First-principles data

DFT (r2SCAN) gives Sb_S (next to 1 Be and 3 Zn) in BeCdZn₂S₄ (R3m) (sublattice concentration 1/16) (remark: doubtful: the moment doesn't fit the electron count, so bands are partly filled on this k-mesh) a net spin magnetization integrated over the cell of 0.778 μB and a highest spin magnetic moment among all atomic sites of 0.159 μB. DD-RSH-CAM predicts that Zn_Ga in sodium hexafluorogallate (R-3) (sublattice concentration 1/4) has a net spin magnetization integrated over the cell of 1 μB. HSE06+D3(BJ) gives Ru_Fe in NbFeSe₂ (P2₁/c) (sublattice concentration 1/8) a net spin magnetization integrated over the cell of 15.03 μB and a highest spin magnetic moment among all atomic sites of 3.188 μB. DFT (r2SCAN) gives Rh_Zn in Ag₂ZnSiO₄ (Pc) (sublattice concentration 1/4) a net spin magnetization integrated over the cell of 3 μB.